Calculated properties

DFT (r2SCAN) predicts that DyLi<sub>2</sub>IO<sub>6</sub> [R-3, No. 148] has an electron mass (in the ab plane) of 1.2 m_e and an electron mass (along c) of 0.72 m_e.
r2SCAN+rVV10 predicts that RbGdS2 [R-3m] has an electron mass (in the ab plane) of 0.59 m_e and an electron mass (along c) of 0.74 m_e.
DFT (r2SCAN) predicts that monoclinic N6 Na3 Sc1 U2 [C2/m, monoclinic] has an electron mass (along c) of 4.8 m_e, an electron mass (normal to the bc plane) of 8.9 m_e and an electron mass (along b) of 11 m_e.
DFT (r2SCAN) gives ThSe<sub>2</sub>O<sub>6</sub> [P2<sub>1</sub>/c, No. 14] an electron mass (along b) of 3.7 m_e, an electron mass (at 17° from c) of 5.0 m_e and an electron mass (at 17° from the normal to the bc plane) of 13 m_e.
DFT (r2SCAN) gives NbLiAs<sub>2</sub>O<sub>7</sub> [P1, No. 1] an electron mass (at 22° from [110]) of 1.9 m_e, an electron mass (at 17° from [1−1−1]) of 3.9 m_e and an electron mass (at 22° from [101]) of 18 m_e.
r2SCAN+U gives UNiBiO<sub>6</sub> [P-3, No. 147] an electron mass (in the ab plane) of 3.7 m_e and an electron mass (along c) of 1.8 m_e.
DFT (r2SCAN) gives Bi<sub>2</sub>Sr<sub>4</sub>O<sub>9</sub> [P2<sub>1</sub>/c, No. 14] an electron mass (along b) of 0.62 m_e, an electron mass (along a) of 1.3 m_e and an electron mass (normal to the ab plane) of 1.9 m_e.
DFT (r2SCAN) predicts that Al<sub>2</sub>Bi<sub>2</sub>SrO<sub>7</sub> [R32, No. 155] has an electron mass (in the ab plane) of 0.60 m_e.